First-principles data

RPBE ΔSCF on r2SCAN+rVV10 geometries run on 0.5 ML O(3-fold hollow)/Mo(110)-(2×1), surface Mo atom (bonded to 2 O and 10 Mo, and to O of the adsorbate; 1.1 Å below the adsorbate-free surface's top heavy atom) beside intact adsorbed CF3COOH, 0.89 nm⁻² coverage (remark: its lab check passed, but had no case like this; at best metastable, as a reacted form is lower) finished: Mo 3d5/2 XPS peak position on a Fermi-referenced binding-energy scale calibrated with one measured line = 228.34 eV, Mo 3d5/2 relative binding energy (substrate line set to zero) = 0.45 eV